Calculated properties

When GaB3Sb3P (R3m) is calculated with PBEsol (remark: doubtful: the k-mesh, or the interpolation on it, may be too coarse), the Voigt–Reuss–Hill shear modulus is 63.25 GPa, the Young's modulus (Voigt–Reuss–Hill average) is 155.7 GPa, the VRH Poisson's ratio is 0.231, the H_V (empirical estimate) is 9.551 GPa, the polycrystalline longitudinal elastic wave velocity v_l is 5.668 km s⁻¹ and the polycrystalline transverse sound velocity is 3.353 km s⁻¹.
When the (111) surface of L12 Ni3Fe (Pm-3m) (4.1 Å film) is calculated with EAM (force field), the specific surface energy is 1.7 J m⁻².
We ran PBEsol on the (001) surface of MoPt2-type VNi2 (3.8 Å film) and found that its workfunction is 5.1 eV.
When a sheet of Sc2SeTe2 (R-3m) (2 layers) is calculated with PBE+D2, the electronic density of states near the Fermi level (within about 0.2 eV) is 0.106 states/eV per atom.
We ran MACE-MPA-0 (machine-learned potential) on monoclinic Fe2Co5 (C2/m, #12) and found that its lowest zone-center optical phonon frequency (negative if imaginary) is 126.4 cm-1.
When v_As^{0} (site 1 of 5) in monoclinic ordered In0.8Al0.2As (Cm, #8) (30-atom cell, from the pure elements) is calculated with SevenNet-l3i5 (machine-learned potential), the energy of formation is 1.9 eV.
When a sheet of trigonal AsSbCl3I3 (P3, #143) (2 layers) is calculated with HSE06, the calculated direct gap E_g,dir is 3.419 eV.
When monoclinic SnPbSi4C5Ge (Cm, #8) is calculated with PET-OMAD-S (machine-learned potential), the V/N is 14 Å³ per atom.
When the (11-20) surface of trigonal Cd2HgS2Te (P3m1, #156) (8.6 Å film) is calculated with LDA, the conduction band minimum below the vacuum level is 4.7 eV.
When monoclinic W4NbMoC6 (Cm, #8) is calculated with SevenNet-l3i5 (machine-learned potential), the V/N is 11 Å³ per atom.
We ran WC on the (11-20) surface of hexagonal ordered Hf0.5Zr0.5N (P-6m2, #187) (6.3 Å film) and found that its workfunction is 3.2 eV.
We ran PBE on v_C^{0} (site 2 of 6) in trigonal NbSi5C6 (P3m1, #156) (48-atom cell) and found that its electronic density of states near the Fermi level (within about 0.4 eV) is 0.230 states/eV per atom.